Q: What does HSEsol+SOC give for a Ba2AuP(11-20) slab [No. 166] (d_slab = 18.5 Å)?
A: The ionization potential (IP) is 3.50 eV.

Q: What does GAM give for Sr3Ga3Ge2TaO14 [No. 150]?
A: The theoretical largest spacing between adjacent energy levels near the Fermi level is 3.751 eV and the theoretical energy gap between occupied and unoccupied states is 3.751 eV.

Q: What does r2SCAN+SOC give for a neutral Cu monovacancy in PtPd6Cu [No. 123] (supercell size: 32 atoms)?
A: The D(E) averaged from about 0.4 eV below to about 0.4 eV above EF is 1.388 states/eV per atom.

Q: What does SOGGA give for N incorporated on the S sublattice in ordered RbCuS0.5Te0.5 [No. 38] (1 of 6 replaced) (remark: doubtful: it includes the strain energy of another functional's geometry)?
A: The substitutional energy is 3.54 eV.

Task: estimate the HSE result for an ordered GaAs0.8Sb0.2(100) slab [No. 82] (d_slab = 9.1 Å).
Answer: theoretical band gap Eg 1.40 eV

Q: What does PET-OMat-S (machine-learned potential) give for a MgHfPt2Bi2(110) slab [No. 122] (d_slab = 6.8 Å)?
A: The specific surface energy is 0.95 J/m^2.

Task: estimate the rev-vdW-DF2 result for Se incorporated on the Cu sublattice in SrCu2O2 [No. 70] (1 of 12 replaced).
Answer: cell spin magnetic moment 0.947 Bohr magnetons and maximum site-projected spin moment 0.249 Bohr magnetons

Task: estimate the HISS result for a ZrTa2(10-10) slab [No. 194] (d_slab = 14.4 Å).
Answer: workfunction 3.92 eV

Q: What does v2-sregTM give for a MgCdZnTe3(100) slab [No. 44] (d_slab = 8.9 Å)?
A: The theoretical Eg (direct) is 2.031 eV.

Task: estimate the BEEF-vdW result for Te incorporated on the Se sublattice (site 1 of 2) in 4H(b)-TaSe2 (1 of 24 replaced).
Answer: D(E) averaged from about 0.4 eV below to about 0.4 eV above EF 0.556 states/eV per atom

Q: What does r2SCAN+SOC give for P incorporated on the Te sublattice (site 4 of 5) in Ge6STe5 [No. 1] (1 of 10 replaced) (remark: doubtful: it includes the strain energy of another functional's geometry)?
A: The substitutional energy is 0.63 eV.

Task: estimate the AM05 result for Ga incorporated on the Cd sublattice (site 3 of 6) in Cd3SSe2 [No. 156] (1 of 18 replaced).
Answer: theoretical largest spacing between adjacent energy levels near the Fermi level 0.456 eV and theoretical energy gap between occupied and unoccupied states 0.000 eV

Task: estimate the HSE result for the (10-11) surface of GeSi5 [R32] (11.1 Å film, hydrogen-capped).
Answer: centre-to-centre vertical distance between the film's highest and lowest atoms other than hydrogen 10.54 angstrom and smallest separation between two non-hydrogen atoms 2.340 angstrom

Q: What does HSE give for a HfNbIn(110) slab [No. 107] (d_slab = 22.6 Å)?
A: The D(E) averaged from about 0.2 eV below to about 0.2 eV above EF is 0.877 states/eV per atom.

Task: estimate the HSE result for Cl incorporated on the S sublattice (2-fold site) in PdGeS2Se [No. 12] (1 of 12 replaced).
Answer: theoretical largest spacing between adjacent energy levels near the Fermi level 1.938 eV and theoretical energy gap between occupied and unoccupied states 0.000 eV

Task: estimate the GGA-PBEsol result for Pb incorporated on the Ag sublattice (site 3 of 4) in Au5Ag4In6 [No. 8] (1 of 12 replaced).
Answer: D(E) averaged from about 0.4 eV below to about 0.4 eV above EF 0.353 states/eV per atom